Calculated properties

DFT-PBEsol gives a sheet of C (-1% uniaxial strain in its plane, at right angles to a shortest lattice vector) (remark: doubtful: the k-mesh, or the interpolation on it, may be too coarse) a strain energy per atom of 2.386 meV/atom and an in-plane uniaxial stress (+ tensile, − compressive) of -3.219 N/m.
hybrid DFT (HSE06) predicts that a sheet of GeSSe (remark: doubtful) has an ionization potential of 6.52 eV.